BaCaBiF (P4/nmm, #129) by SOGGA -> mean atomic volume 29.2 Å³/atom
In3AlGaPAs4 (C2, #5), (100) biaxial strain, ε = -3% by PBE0-1/3 (remark: doubtful: the cell may not be fully relaxed) -> theoretical band gap 2.28 eV
BaYFe4P4 (P4/mmm, #123), at 3 GPa by r2SCAN+rVV10 -> electronic density of states near the Fermi level (within about 0.2 eV) 0.550 states/eV per atom
MnSbS2Br (C2/m), -1% biaxial strain in the (001) plane by DFT (LDA) -> magnetization M 1.00 Bohr magnetons per atom
Hg3Mn3Se2Te4 (P3m1, #156) by vdW-DF (remark: doubtful: it includes the strain energy of another functional's geometry) -> ΔH_f -0.16 eV atom⁻¹
Cu4Sn (R-3m, #166) by DFT-HSE06 -> theoretical band gap 0.00 eV
Mg4N2Se (Cmcm, #63) by DFT-PBEsol -> mean atomic volume 13.9 Å³/atom
Si4CSn2Ge (P1), Cm order with 67% unlike pairs by HISS -> electronic density of states near the Fermi level (within about 0.4 eV) 0.125 states/eV per atom
B2Sb4N3P3 (P3m1, #156) by r2SCAN+rVV10 (remark: doubtful: it includes the strain energy of another functional's geometry) -> ΔH_f 0.53 eV atom⁻¹
ZrPd2O6 (P-31m, #162) by DFT (LDA) -> directional harmonic mean hole mass ⟨1/m_h*⟩⁻¹ 1.323 m_0, G_H 90.59 GPa, Young's modulus E in the Hill approximation 240.2 GPa, elastic constant C11 372.0 GPa, elastic constant C12 195.7 GPa
RuPd2NiSi4 (Pm), -0.5% uniaxial strain along [010] by DFT-PBEsol -> electronic density of states near the Fermi level (within about 0.2 eV) 0.228 states/eV per atom, elastic strain energy 0.102 meV per atom, uniaxial stress σ (positive in tension) -0.650 GPa
Mg2SnSi2O8 (C2/m, #12), keeping the Mg2SnGe2O8 lattice by DFT-r2SCAN -> effective mass of electrons 0.38 m_0
cubic ScPb2TaO6 (Fm-3m, #225) by DFT-PBEsol -> ΔH_f -2.41 eV atom⁻¹
Cd2Hg5S4Se3 (R3m, #160) by Stillinger-Weber (force field) -> lowest zone-center optical phonon frequency (negative if imaginary) 23.29 1/cm
NiMoH6 (R-3m, #166) by WC (remark: doubtful: it includes the strain energy of another functional's geometry) -> ΔH_f 0.26 eV atom⁻¹
Ta5Nb3Mn4In4 (I4mm, #107), at 7.5 GPa by DFT (LDA) -> mean atomic volume 15.5 Å³/atom